Compound  Symmetry  System  Theory  Result  measured
CsBrF  I4/mmm  -  HSE06  lattice constant a 4.350 Å; lattice constant c 20.06 Å; density 4.056 g/cm³; mean distance to the nearest neighbour 2.595 Å  -
BiCaKI$_6$  P312  +0.8% equibiaxial strain in (0001)  r²SCAN  lattice constant a 8.045 Å; lattice constant c 7.571 Å; density 4.108 g/cm³; mean distance to the nearest neighbour 3.159 Å; shortest distance from Bi to its first shell of neighbours 3.104 Å; longest distance from Bi to its first shell of neighbours 3.104 Å  -
alpha-quartz SiO$_2$  -  -  r²SCAN  lattice constant a 4.921 Å; lattice constant c 5.417 Å; density 2.635 g/cm³; mean distance to the nearest neighbour 1.612 Å; shortest distance from Si to its first shell of neighbours 1.612 Å; longest distance from Si to its first shell of neighbours 1.616 Å  a = 4.913, c = 5.405 Å (low quartz (α quartz)), density 2.649 g/cm³ (quartz, 298 K)
InGeI$_2$Br  Cm  -  r²SCAN  lattice constant a 14.70 Å; lattice constant b 4.336 Å; lattice constant c 11.93 Å; density 4.696 g/cm³; mean distance to the nearest neighbour 2.888 Å; β of the conventional cell 104.3 °  -
MnSrCs$_2$Br$_6$  P$\bar{3}$m1  -  HSE06  lattice constant a 7.940 Å; lattice constant c 7.345 Å; density 3.676 g/cm³; mean distance to the nearest neighbour 2.959 Å  -
TiAl3-type Pd$_3$V  -  +2% equibiaxial strain in (001)  r²SCAN  lattice constant a 3.933 Å; lattice constant c 7.621 Å; density 10.43 g/cm³; mean distance to the nearest neighbour 2.738 Å; shortest distance from V to its first shell of neighbours 2.738 Å; longest distance from V to its first shell of neighbours 2.781 Å  unstrained Pd3V (D022, I4/mmm): a = 3.847, c = 7.753 Å
Zn$_3$Cd$_2$S$_2$Se$_3$  Imm2  -  r²SCAN  lattice constant a 4.030 Å; lattice constant b 4.049 Å; lattice constant c 28.99 Å; density 5.068 g/cm³; mean distance to the nearest neighbour 2.463 Å; shortest distance from S to its first shell of neighbours 2.368 Å  -
BaSb  P$\bar{6}$m2  -  r²SCAN  lattice constant a 5.458 Å; lattice constant c 6.778 Å; density 4.920 g/cm³; mean distance to the nearest neighbour 3.284 Å  -